Relaxed structures from a DFT study of B on Al's site next to Be on Al's site in AlN (P63mc)

They can include metastable forms and reference structures, such as a clean host or a free molecule. Learned potentials proposed many of the starting structures, and made any amorphous part.

A periodic cell (Al148BBeN150, net moment 1 μB), relaxed in HSE06:
300
Lattice="15.5237 0 0 -7.7618 13.4439 0 0 0 14.9044" pbc="T T T"
Al -0.001 1.794 0.001
Al 3.107 1.79 0.001
Al 6.213 1.786 0.006
Al 9.312 1.787 0.005
Al 12.416 1.792 0.004
Al -1.552 4.488 0.003
Al 4.659 4.481 0.003
Al 7.763 4.479 0.003
Al 10.867 4.483 0.005
Al -3.101 7.18 0.012
Al 0.004 7.179 0.005
Al 3.106 7.179 0.006
Al 6.21 7.17 0.001
Al 9.316 7.171 0.004
Al -4.65 9.858 0.01
Al -1.544 9.855 0.009
Al 4.652 9.857 0.006
Al 7.762 9.859 0.002
Al -6.208 12.547 0.001
Al -3.098 12.54 0.008
Al 0.002 12.533 0.023
Al 3.097 12.542 0.01
Al 6.207 12.548 -0.001
N 1.571 9.863 1.842
N -0.002 1.796 1.899
N 3.108 1.789 1.9
N 6.217 1.781 1.907
N 9.31 1.784 1.905
N 12.413 1.792 1.904
N -1.551 4.495 1.905
N 1.555 4.484 1.896
N 4.66 4.484 1.904
N 7.763 4.479 1.902
N 10.866 4.485 1.904
N -3.099 7.187 1.915
N 0.012 7.19 1.915
N 3.105 7.19 1.916
N 6.211 7.17 1.9
N 9.316 7.17 1.902
N -1.521 9.843 1.913
N -4.644 9.857 1.91
N 4.646 9.855 1.912
N 7.759 9.858 1.902
N -6.211 12.548 1.899
N -3.095 12.534 1.909
N 0.006 12.514 1.937
N 3.09 12.534 1.917
N 6.206 12.548 1.897
Al 1.551 0.897 2.485
Al 4.661 0.886 2.486
Al 7.765 0.87 2.499
Al 10.86 0.885 2.49
Al 13.969 0.898 2.485
Al 0.001 3.59 2.484
Al 3.107 3.583 2.484
Al 6.212 3.578 2.487
Al 9.314 3.579 2.487
Al 12.419 3.589 2.486
Al -1.545 6.292 2.49
Al 1.559 6.274 2.485
Al 4.656 6.28 2.487
Al 7.764 6.273 2.486
Al 10.873 6.282 2.492
Al -3.078 8.981 2.533
Al 0.054 8.994 2.47
Al 3.076 8.987 2.509
Al 6.204 8.962 2.486
Al 9.318 8.964 2.486
Al -1.557 11.617 2.536
Al 1.558 11.6 2.523
Al -4.658 11.651 2.49
Al 4.657 11.651 2.487
Al 7.76 11.652 2.485
N 7.77 0.822 4.396
N 1.548 0.901 4.384
N 4.658 0.888 4.382
N 10.852 0.857 4.387
N 13.967 0.899 4.382
N -0.002 3.593 4.382
N 3.108 3.582 4.381
N 6.211 3.573 4.386
N 9.315 3.571 4.386
N 12.42 3.588 4.384
N -1.524 6.32 4.388
N 1.564 6.261 4.379
N 4.638 6.299 4.386
N 7.759 6.272 4.385
N 10.883 6.289 4.39
N -3.062 9.02 4.427
N 0.462 8.971 4.386
N 6.174 8.966 4.385
N 9.304 8.963 4.384
N 2.961 9.063 4.444
N -1.59 11.569 4.426
N -4.673 11.657 4.386
N 4.661 11.654 4.381
N 7.754 11.653 4.382
N 1.566 11.427 4.453
Al -0.005 1.798 4.969
Al 3.107 1.789 4.969
Al 6.22 1.766 4.968
Al 9.306 1.765 4.971
Al 12.408 1.784 4.967
Al -1.55 4.5 4.966
Al 1.557 4.473 4.971
Al 4.656 4.487 4.966
Al 7.763 4.475 4.97
Al 10.867 4.487 4.969
Al -3.084 7.218 4.979
Al 0.047 7.169 4.992
Al 3.075 7.204 4.973
Al 6.204 7.173 4.971
Al 9.316 7.171 4.971
Al -4.665 9.865 4.971
B 1.624 9.877 5.008
Al 4.623 9.88 4.976
Al 7.746 9.861 4.968
Al -0.012 12.426 4.981
Al -3.112 12.541 4.971
Al 3.09 12.493 4.974
Al -6.219 12.552 4.971
Al 6.207 12.552 4.97
Be -1.915 10.063 5.128
N 1.564 9.865 6.646
N -1.579 9.87 6.78
N -0.004 1.798 6.867
N 3.103 1.795 6.867
N 6.21 1.787 6.865
N 9.311 1.788 6.866
N 12.415 1.794 6.864
N -1.553 4.489 6.863
N 1.551 4.484 6.867
N 4.657 4.483 6.864
N 7.761 4.48 6.867
N 10.863 4.482 6.867
N -3.107 7.171 6.871
N 0.001 7.176 6.861
N 3.101 7.172 6.86
N 6.208 7.17 6.866
N 9.311 7.17 6.868
N -4.669 9.863 6.869
N 4.655 9.864 6.864
N 7.754 9.86 6.865
N -0.002 12.535 6.867
N 3.108 12.545 6.863
N -6.217 12.552 6.869
N -3.117 12.552 6.869
N 6.208 12.552 6.867
Al -0.009 9 7.341
Al 7.761 0.884 7.445
Al 10.864 0.893 7.448
Al 6.209 3.581 7.45
Al 12.417 3.588 7.45
Al 4.655 6.276 7.448
Al -3.102 8.968 7.43
Al 3.084 8.974 7.394
Al -1.561 11.642 7.427
Al 1.554 11.63 7.393
Al 1.549 0.9 7.454
Al 4.655 0.896 7.454
Al 13.968 0.9 7.453
Al -0.003 3.59 7.453
Al 3.104 3.586 7.453
Al 9.313 3.581 7.452
Al -1.556 6.282 7.45
Al 1.552 6.277 7.452
Al 7.76 6.272 7.453
Al 10.865 6.275 7.452
Al 6.204 8.963 7.451
Al 9.308 8.964 7.454
Al -4.665 11.654 7.454
Al 4.659 11.655 7.452
Al 7.758 11.653 7.455
N 7.762 0.892 9.344
N 10.865 0.895 9.347
N 12.419 3.587 9.35
N -1.552 6.279 9.346
N 1.55 6.276 9.344
N 4.655 6.276 9.346
N -3.104 8.966 9.336
N 0.006 8.981 9.274
N 3.088 8.972 9.306
N 6.205 8.962 9.348
N -1.558 11.649 9.331
N 1.553 11.635 9.305
N 4.658 11.653 9.346
N 1.55 0.899 9.353
N 4.656 0.897 9.352
N 13.969 0.898 9.352
N -0.002 3.589 9.351
N 3.103 3.587 9.352
N 6.208 3.583 9.35
N 9.313 3.583 9.352
N 7.76 6.273 9.352
N 10.865 6.275 9.351
N 9.31 8.963 9.352
N -4.662 11.653 9.352
N 7.759 11.652 9.353
Al -0.002 1.796 9.938
Al 3.104 1.794 9.938
Al 6.211 1.789 9.936
Al 9.311 1.789 9.935
Al 12.416 1.793 9.937
Al -1.553 4.487 9.937
Al 1.551 4.485 9.937
Al 4.657 4.483 9.936
Al 7.761 4.48 9.937
Al 10.865 4.482 9.937
Al -3.106 7.176 9.929
Al 0 7.189 9.906
Al 3.101 7.178 9.917
Al 6.207 7.17 9.936
Al 9.313 7.17 9.938
Al -4.656 9.859 9.931
Al -1.548 9.86 9.91
Al 1.545 9.859 9.919
Al 4.647 9.859 9.918
Al 7.758 9.859 9.938
Al -6.212 12.549 9.939
Al -3.105 12.546 9.931
Al 0 12.538 9.909
Al 3.098 12.542 9.918
Al 6.207 12.549 9.938
N -0.002 1.795 11.837
N 3.105 1.793 11.838
N 6.211 1.79 11.837
N 9.312 1.789 11.836
N 12.416 1.794 11.837
N -1.553 4.486 11.837
N 1.552 4.485 11.836
N 4.658 4.482 11.836
N 7.762 4.48 11.837
N 10.866 4.482 11.838
N -3.104 7.173 11.831
N 0.001 7.179 11.813
N 3.105 7.174 11.819
N 6.208 7.17 11.836
N 9.314 7.17 11.838
N -4.656 9.859 11.832
N -1.548 9.857 11.815
N 1.55 9.858 11.818
N 4.654 9.859 11.82
N 7.76 9.859 11.837
N -6.21 12.548 11.838
N -3.102 12.545 11.833
N 0 12.543 11.814
N 3.101 12.546 11.821
N 6.206 12.548 11.837
Al 1.552 0.897 12.422
Al 4.658 0.893 12.423
Al 7.762 0.887 12.421
Al 10.865 0.892 12.42
Al 13.969 0.898 12.422
Al -0.001 3.589 12.422
Al 3.105 3.586 12.421
Al 6.21 3.582 12.423
Al 9.314 3.583 12.423
Al 12.418 3.587 12.423
Al -1.55 6.282 12.416
Al 1.551 6.282 12.412
Al 4.654 6.276 12.419
Al 7.762 6.273 12.422
Al 10.869 6.276 12.423
Al -3.101 8.966 12.417
Al -0.002 8.964 12.411
Al 3.106 8.963 12.407
Al 6.206 8.964 12.419
Al 9.316 8.964 12.423
Al -1.548 11.648 12.415
Al 4.651 11.65 12.416
Al -4.655 11.65 12.422
Al 1.549 11.654 12.409
Al 7.76 11.652 12.422
N 1.552 0.897 14.32
N 4.659 0.891 14.324
N 7.762 0.882 14.326
N 10.866 0.891 14.323
N 13.97 0.898 14.321
N -0.001 3.589 14.321
N 3.106 3.585 14.321
N 6.21 3.581 14.323
N 9.315 3.581 14.323
N 12.42 3.587 14.324
N -1.548 6.282 14.322
N 1.554 6.28 14.319
N 4.654 6.276 14.322
N 7.763 6.273 14.321
N 10.872 6.277 14.324
N -3.097 8.967 14.318
N 0.003 8.963 14.307
N 3.111 8.961 14.301
N 6.207 8.965 14.321
N 9.318 8.964 14.324
N -1.547 11.645 14.319
N 4.651 11.649 14.321
N -4.654 11.65 14.322
N 1.551 11.655 14.304
N 7.761 11.652 14.32
Al 1.554 4.484 14.901
Al 1.56 9.862 14.872

A periodic cell (Al148BBeN150, charge -1), relaxed in HSE06:
300
Lattice="15.5237 0 0 -7.7618 13.4439 0 0 0 14.9044" pbc="T T T"
Al 0 1.794 0.003
Al 3.107 1.791 0.004
Al 6.211 1.786 0.006
Al 9.311 1.787 0.005
Al 12.415 1.791 0.005
Al -1.552 4.49 0.005
Al 1.551 4.489 0.003
Al 4.656 4.484 0.005
Al 7.762 4.481 0.004
Al 10.867 4.484 0.005
Al -3.1 7.18 0.009
Al 0 7.191 0.022
Al 3.1 7.182 0.014
Al 6.207 7.172 0.004
Al 9.317 7.172 0.004
Al -4.646 9.856 0.009
Al -1.542 9.855 0.013
Al 4.645 9.855 0.014
Al 7.761 9.857 0.005
Al -6.206 12.545 0.002
Al -3.096 12.539 0.007
Al 0.001 12.534 0.02
Al 3.093 12.539 0.013
Al 6.205 12.545 0.001
N -0.001 1.794 1.901
N 3.108 1.792 1.902
N 6.215 1.786 1.906
N 9.311 1.787 1.903
N 12.413 1.79 1.905
N -1.552 4.492 1.904
N 1.552 4.49 1.9
N 4.657 4.487 1.905
N 7.762 4.481 1.902
N 10.866 4.484 1.903
N -3.1 7.18 1.904
N 0.003 7.203 1.925
N 3.1 7.19 1.918
N 6.207 7.171 1.902
N 9.316 7.17 1.901
N -4.643 9.855 1.906
N -1.53 9.851 1.899
N 1.546 9.857 1.865
N 4.636 9.852 1.918
N 7.758 9.855 1.905
N -6.209 12.546 1.899
N -3.095 12.538 1.903
N 0.008 12.524 1.924
N 3.087 12.532 1.918
N 6.205 12.545 1.899
Al 1.553 0.895 2.488
Al 4.661 0.884 2.492
Al 7.764 0.872 2.498
Al 10.859 0.883 2.492
Al 13.969 0.895 2.487
Al 0 3.591 2.488
Al 3.103 3.587 2.488
Al 6.21 3.581 2.489
Al 9.315 3.581 2.489
Al 12.42 3.589 2.489
Al -1.544 6.295 2.497
Al 1.545 6.286 2.498
Al 4.649 6.285 2.492
Al 7.762 6.276 2.488
Al 10.876 6.283 2.492
Al -3.068 8.977 2.536
Al 3.054 8.988 2.531
Al 6.198 8.964 2.492
Al 9.325 8.965 2.492
Al -4.65 11.647 2.492
Al -1.551 11.618 2.54
Al 1.546 11.598 2.532
Al 4.651 11.648 2.492
Al 7.762 11.65 2.487
Al 0.025 9.01 2.582
N 7.774 0.841 4.393
N 1.55 0.896 4.385
N 4.66 0.883 4.386
N 10.853 0.857 4.389
N 13.969 0.895 4.384
N -0.001 3.588 4.384
N 3.103 3.586 4.385
N 6.208 3.579 4.387
N 9.316 3.575 4.387
N 12.422 3.585 4.386
N -1.523 6.308 4.389
N 1.546 6.277 4.387
N 4.632 6.303 4.389
N 7.759 6.277 4.386
N 10.882 6.283 4.388
N -3.025 8.997 4.412
N 6.173 8.969 4.389
N 9.322 8.968 4.388
N -1.561 11.588 4.413
N -4.661 11.653 4.383
N 4.658 11.652 4.383
N 7.758 11.652 4.383
N 0.18 9.096 4.482
N 2.932 9.061 4.45
N 1.555 11.441 4.453
Al -0.002 1.796 4.969
Al 3.111 1.787 4.969
Al 6.218 1.766 4.967
Al 9.308 1.77 4.971
Al 12.409 1.781 4.967
Al -1.545 4.506 4.967
Al 1.549 4.491 4.97
Al 4.65 4.492 4.967
Al 7.762 4.479 4.97
Al 10.87 4.488 4.97
Al -3.074 7.218 4.969
Al 3.058 7.217 4.97
Al 6.2 7.176 4.971
Al 9.323 7.175 4.969
Al 0.03 7.261 4.971
Al -4.602 9.855 4.964
Be -1.523 9.91 5.026
B 1.508 9.852 4.999
Al 4.593 9.87 4.971
Al 7.755 9.858 4.967
Al -0.01 12.439 4.974
Al -6.206 12.543 4.97
Al -3.082 12.511 4.969
Al 3.08 12.484 4.973
Al 6.206 12.545 4.97
N 1.555 9.863 6.658
N -1.557 9.87 6.813
N -0.002 1.794 6.869
N 3.104 1.794 6.868
N 6.211 1.791 6.866
N 9.313 1.791 6.868
N 12.416 1.791 6.866
N -1.552 4.484 6.865
N 1.552 4.481 6.868
N 4.657 4.484 6.866
N 7.762 4.481 6.868
N 10.865 4.481 6.868
N -3.104 7.169 6.868
N 0.004 7.17 6.863
N 3.101 7.171 6.863
N 6.208 7.17 6.867
N 9.313 7.169 6.867
N -4.66 9.861 6.866
N 4.654 9.863 6.864
N 7.757 9.858 6.866
N -6.213 12.549 6.869
N 0 12.543 6.866
N 3.108 12.544 6.865
N 6.21 12.549 6.868
N -3.112 12.552 6.869
Al -0.008 8.995 7.338
Al 4.658 0.891 7.448
Al 7.762 0.884 7.443
Al 10.863 0.89 7.447
Al 6.208 3.582 7.449
Al 12.42 3.587 7.449
Al -1.549 6.284 7.441
Al 1.547 6.278 7.444
Al 4.651 6.279 7.447
Al 10.872 6.279 7.447
Al -3.078 8.979 7.408
Al 3.075 8.977 7.386
Al 6.203 8.964 7.447
Al 9.319 8.966 7.445
Al -4.656 11.649 7.447
Al -1.557 11.628 7.413
Al 1.548 11.624 7.387
Al 4.657 11.652 7.449
Al 1.552 0.896 7.452
Al 13.97 0.897 7.452
Al -0.001 3.589 7.451
Al 3.104 3.586 7.451
Al 9.315 3.583 7.451
Al 7.762 6.275 7.451
Al 7.761 11.651 7.452
N 7.763 0.895 9.345
N 10.865 0.894 9.348
N -1.551 6.275 9.343
N 1.553 6.272 9.343
N 4.655 6.276 9.347
N 10.865 6.274 9.349
N -3.103 8.964 9.33
N 0.013 8.974 9.286
N 3.09 8.971 9.305
N 6.206 8.963 9.347
N 9.312 8.963 9.348
N 1.554 11.636 9.305
N -4.66 11.653 9.349
N -1.556 11.654 9.33
N 4.659 11.653 9.346
N 1.551 0.898 9.353
N 4.656 0.899 9.35
N 13.97 0.897 9.353
N -0.001 3.586 9.352
N 3.104 3.586 9.352
N 6.208 3.585 9.35
N 9.314 3.584 9.352
N 12.419 3.585 9.35
N 7.76 6.274 9.352
N 7.76 11.652 9.352
Al -0.001 1.794 9.937
Al 3.106 1.793 9.936
Al 6.211 1.789 9.934
Al 9.312 1.789 9.934
Al 12.416 1.792 9.936
Al -1.552 4.488 9.934
Al 1.551 4.486 9.935
Al 4.656 4.484 9.935
Al 7.761 4.481 9.936
Al 10.867 4.483 9.935
Al -3.102 7.178 9.921
Al 0.002 7.187 9.902
Al 3.099 7.18 9.915
Al 6.207 7.171 9.934
Al 9.315 7.172 9.934
Al -4.65 9.857 9.923
Al -1.544 9.859 9.894
Al 1.545 9.857 9.916
Al 4.646 9.857 9.916
Al 7.76 9.858 9.934
Al -6.209 12.547 9.936
Al -3.101 12.544 9.925
Al 0 12.537 9.905
Al 3.097 12.54 9.917
Al 6.207 12.547 9.937
N -0.001 1.794 11.837
N 3.105 1.794 11.837
N 6.211 1.792 11.835
N 9.313 1.791 11.836
N 12.417 1.792 11.837
N -1.553 4.485 11.836
N 1.552 4.486 11.837
N 4.657 4.483 11.836
N 7.761 4.481 11.837
N 10.866 4.482 11.836
N -3.104 7.172 11.826
N 0.001 7.176 11.811
N 3.103 7.175 11.82
N 6.208 7.171 11.836
N 9.314 7.171 11.835
N -4.656 9.858 11.827
N -1.549 9.858 11.806
N 1.552 9.859 11.816
N 4.652 9.858 11.821
N 7.76 9.858 11.836
N -6.21 12.548 11.836
N -3.103 12.547 11.829
N 0.003 12.545 11.813
N 3.101 12.545 11.821
N 6.206 12.547 11.838
Al 1.553 0.896 12.422
Al 4.658 0.892 12.421
Al 7.762 0.887 12.419
Al 10.864 0.89 12.42
Al 13.969 0.896 12.423
Al -0.001 3.589 12.422
Al 3.104 3.587 12.423
Al 6.209 3.584 12.423
Al 9.314 3.583 12.422
Al 12.419 3.587 12.423
Al -1.548 6.283 12.416
Al 1.548 6.284 12.416
Al 4.651 6.278 12.42
Al 7.762 6.275 12.422
Al 10.871 6.277 12.419
Al -3.098 8.966 12.41
Al -0.003 8.964 12.405
Al 3.101 8.964 12.413
Al 6.204 8.965 12.42
Al 9.317 8.965 12.42
Al -4.653 11.649 12.418
Al -1.548 11.646 12.408
Al 4.65 11.648 12.418
Al 1.548 11.65 12.411
Al 7.761 11.65 12.422
N 1.552 0.896 14.321
N 4.658 0.893 14.321
N 7.762 0.886 14.322
N 10.865 0.889 14.323
N 13.97 0.896 14.322
N -0.001 3.588 14.321
N 3.104 3.587 14.322
N 6.208 3.583 14.323
N 9.314 3.583 14.322
N 12.42 3.586 14.323
N -1.546 6.282 14.32
N 1.549 6.283 14.322
N 4.651 6.278 14.322
N 7.761 6.275 14.321
N 10.87 6.277 14.32
N -3.098 8.967 14.31
N -0.001 8.964 14.296
N 3.103 8.964 14.308
N 6.203 8.966 14.323
N 9.317 8.965 14.321
N -4.654 11.65 14.319
N -1.547 11.647 14.31
N 4.65 11.648 14.323
N 1.55 11.651 14.307
N 7.761 11.651 14.321
Al 1.545 9.857 14.896

A periodic cell (Al148BBeN150, net moment 1 μB), relaxed in DD-r2SCAN (23.6% exact exchange):
300
Lattice="15.468 0 0 -7.734 13.3956 0 0 0 14.8518" pbc="T T T"
Al -0.001 1.788 0
Al 3.095 1.783 0
Al 6.19 1.779 0.005
Al 9.279 1.78 0.005
Al 12.372 1.786 0.003
Al -1.547 4.471 0.002
Al 4.642 4.465 0.002
Al 7.735 4.463 0.003
Al 10.827 4.467 0.004
Al 6.188 7.145 0
Al 9.283 7.145 0.003
Al -3.09 7.154 0.011
Al 0.004 7.152 0.003
Al 3.095 7.153 0.006
Al -4.633 9.822 0.009
Al -1.539 9.82 0.007
Al 4.636 9.821 0.005
Al 7.734 9.823 0.001
Al -6.186 12.502 0
Al -3.087 12.495 0.008
Al 0.002 12.488 0.021
Al 3.086 12.497 0.009
N 1.565 9.827 1.836
N -0.002 1.79 1.892
N 3.097 1.783 1.892
N 6.194 1.775 1.899
N 9.276 1.777 1.897
N 12.368 1.785 1.897
N -1.546 4.478 1.897
N 1.55 4.468 1.889
N 4.643 4.468 1.896
N 7.735 4.462 1.894
N 10.827 4.469 1.897
N 6.188 7.144 1.892
N 9.283 7.144 1.895
N -3.088 7.16 1.907
N 0.011 7.164 1.906
N 3.094 7.163 1.908
N -4.628 9.821 1.903
N -1.517 9.808 1.905
N 4.629 9.819 1.905
N 7.731 9.822 1.895
N -6.188 12.503 1.892
N -3.084 12.489 1.901
N 0.006 12.469 1.928
N 3.08 12.488 1.909
N 6.184 12.503 1.89
Al 1.546 0.894 2.476
Al 4.644 0.883 2.477
Al 7.737 0.867 2.489
Al 10.821 0.882 2.48
Al 13.919 0.894 2.476
Al 0 3.577 2.475
Al 3.096 3.57 2.474
Al 6.19 3.565 2.478
Al 9.281 3.566 2.478
Al 12.374 3.575 2.477
Al 7.736 6.25 2.476
Al -1.54 6.269 2.48
Al 1.553 6.251 2.476
Al 4.639 6.258 2.478
Al 10.834 6.259 2.483
Al -3.067 8.948 2.522
Al 6.181 8.93 2.477
Al 9.284 8.931 2.477
Al 0.051 8.962 2.457
Al 3.066 8.955 2.499
Al -4.642 11.609 2.481
Al -1.552 11.575 2.526
Al 1.552 11.558 2.512
Al 4.64 11.609 2.478
Al 7.732 11.61 2.475
N 7.742 0.82 4.379
N 1.542 0.898 4.367
N 4.641 0.885 4.366
N 10.813 0.854 4.371
N 13.917 0.896 4.366
N -0.002 3.58 4.366
N 3.097 3.57 4.365
N 6.189 3.561 4.369
N 9.281 3.558 4.37
N 12.375 3.575 4.368
N 1.557 6.239 4.363
N 7.731 6.25 4.369
N -1.52 6.295 4.371
N 4.622 6.276 4.37
N 10.843 6.266 4.374
N 0.452 8.938 4.369
N 6.153 8.934 4.369
N 9.271 8.931 4.368
N -3.054 8.986 4.409
N 2.955 9.028 4.427
N 1.561 11.392 4.435
N -1.584 11.53 4.408
N -4.656 11.615 4.37
N 4.644 11.612 4.365
N 7.727 11.611 4.366
Al 12.364 1.777 4.949
Al -1.545 4.483 4.948
Al 4.639 4.471 4.948
Al 7.718 9.825 4.95
Al -0.005 1.792 4.951
Al 3.096 1.783 4.951
Al 6.197 1.76 4.95
Al 9.273 1.759 4.953
Al 1.552 4.457 4.952
Al 7.735 4.459 4.952
Al 10.828 4.47 4.952
Al 0.044 7.139 4.975
Al 6.182 7.147 4.953
Al 9.283 7.145 4.953
Al -3.073 7.191 4.961
Al 3.064 7.178 4.955
Al -4.649 9.829 4.953
B 1.621 9.842 4.991
Al 4.607 9.844 4.958
Al -0.012 12.383 4.964
Al 3.08 12.449 4.956
Al -6.196 12.506 4.953
Al -3.101 12.497 4.953
Al 6.184 12.507 4.952
Be -1.908 10.026 5.109
N 1.558 9.829 6.628
N -0.004 1.791 6.842
N 3.091 1.788 6.842
N 6.187 1.78 6.84
N 9.278 1.781 6.841
N 12.37 1.787 6.839
N -1.548 4.473 6.838
N 1.546 4.468 6.842
N 4.64 4.467 6.839
N 7.733 4.463 6.842
N 10.824 4.465 6.842
N -3.096 7.144 6.846
N 0 7.15 6.837
N 3.089 7.146 6.836
N 6.185 7.145 6.841
N 9.277 7.144 6.843
N -4.653 9.827 6.844
N -1.573 9.834 6.759
N 4.639 9.828 6.839
N 7.726 9.824 6.841
N -6.195 12.507 6.844
N -3.105 12.507 6.844
N -0.002 12.489 6.842
N 3.097 12.5 6.838
N 6.186 12.506 6.842
Al -0.009 8.966 7.316
Al 1.543 0.896 7.427
Al 4.638 0.893 7.427
Al 7.733 0.881 7.418
Al 10.825 0.89 7.422
Al 13.918 0.896 7.426
Al -0.003 3.576 7.426
Al 3.093 3.573 7.427
Al 6.186 3.568 7.423
Al 9.279 3.568 7.425
Al 12.373 3.575 7.423
Al 7.732 6.25 7.427
Al -1.551 6.259 7.424
Al 1.547 6.254 7.426
Al 4.638 6.253 7.421
Al 10.826 6.253 7.425
Al -3.091 8.935 7.404
Al 3.074 8.941 7.369
Al 6.182 8.93 7.424
Al 9.275 8.931 7.427
Al -4.648 11.612 7.428
Al -1.555 11.6 7.401
Al 1.549 11.59 7.368
Al 4.642 11.613 7.426
Al 7.73 11.611 7.428
N 0.006 8.948 9.243
N 1.544 0.895 9.319
N 4.639 0.894 9.318
N 7.734 0.889 9.311
N 10.825 0.891 9.313
N 13.919 0.895 9.318
N -0.002 3.576 9.317
N 3.092 3.574 9.318
N 6.186 3.57 9.316
N 9.28 3.57 9.318
N 12.374 3.574 9.316
N -1.547 6.256 9.312
N 1.545 6.253 9.31
N 4.638 6.253 9.312
N 7.732 6.25 9.319
N 10.826 6.252 9.318
N -3.093 8.934 9.303
N 3.077 8.939 9.274
N 6.183 8.93 9.314
N 9.277 8.93 9.319
N -4.645 11.611 9.318
N -1.553 11.607 9.298
N 1.548 11.593 9.273
N 4.641 11.611 9.312
N 7.731 11.61 9.319
Al -0.002 1.789 9.902
Al 3.093 1.787 9.903
Al 6.188 1.783 9.901
Al 9.278 1.782 9.9
Al 12.371 1.787 9.901
Al -1.548 4.471 9.901
Al 1.545 4.469 9.901
Al 4.64 4.466 9.901
Al 7.733 4.463 9.902
Al 10.826 4.466 9.902
Al -3.095 7.149 9.894
Al 6.185 7.144 9.9
Al 9.279 7.144 9.903
Al 0 7.162 9.871
Al 3.09 7.152 9.882
Al -4.64 9.824 9.896
Al -1.543 9.824 9.875
Al 1.539 9.823 9.883
Al 4.631 9.824 9.883
Al 7.73 9.823 9.902
Al -6.189 12.504 9.903
Al -3.094 12.501 9.896
Al 0 12.493 9.875
Al 3.087 12.497 9.883
Al 6.185 12.504 9.903
N -0.002 1.788 11.794
N 3.094 1.786 11.795
N 6.189 1.783 11.795
N 9.279 1.783 11.794
N 12.372 1.787 11.794
N -1.548 4.47 11.794
N 1.547 4.469 11.794
N 4.641 4.466 11.793
N 7.734 4.464 11.795
N 10.827 4.466 11.795
N -3.093 7.147 11.789
N 3.094 7.148 11.777
N 6.186 7.144 11.793
N 9.281 7.144 11.795
N 0 7.153 11.772
N -4.639 9.823 11.79
N -1.543 9.822 11.773
N 1.545 9.823 11.776
N 4.637 9.823 11.778
N 7.733 9.823 11.795
N -6.188 12.503 11.795
N -3.091 12.5 11.791
N 0 12.498 11.772
N 3.09 12.5 11.779
N 6.184 12.503 11.795
Al 1.546 0.894 12.378
Al 4.642 0.889 12.378
Al 7.734 0.884 12.377
Al 10.826 0.889 12.376
Al 13.919 0.894 12.378
Al -0.001 3.575 12.377
Al 3.094 3.573 12.377
Al 6.187 3.569 12.379
Al 9.28 3.57 12.378
Al 12.374 3.574 12.379
Al -1.545 6.259 12.372
Al 1.546 6.259 12.368
Al 4.637 6.253 12.375
Al 7.734 6.251 12.378
Al 10.83 6.253 12.379
Al -3.09 8.933 12.372
Al -0.002 8.932 12.367
Al 3.094 8.93 12.363
Al 6.183 8.932 12.374
Al 9.282 8.931 12.379
Al -4.639 11.608 12.377
Al -1.543 11.606 12.37
Al 1.544 11.612 12.365
Al 4.635 11.608 12.372
Al 7.733 11.61 12.378
N 1.546 0.894 14.269
N 4.642 0.887 14.272
N 7.734 0.879 14.275
N 10.827 0.887 14.272
N 13.919 0.894 14.27
N -0.001 3.576 14.27
N 3.095 3.572 14.269
N 6.188 3.568 14.272
N 9.282 3.568 14.272
N 12.375 3.574 14.273
N -1.542 6.259 14.271
N 1.549 6.257 14.268
N 4.637 6.253 14.27
N 7.735 6.25 14.27
N 10.833 6.254 14.273
N -3.087 8.935 14.267
N 0.003 8.93 14.256
N 3.099 8.929 14.251
N 6.185 8.932 14.269
N 9.284 8.932 14.273
N -4.638 11.608 14.271
N -1.541 11.603 14.268
N 1.545 11.613 14.254
N 4.635 11.607 14.27
N 7.733 11.61 14.269
Al 1.548 4.468 14.849
Al 1.555 9.826 14.82
Al 6.184 12.502 14.85
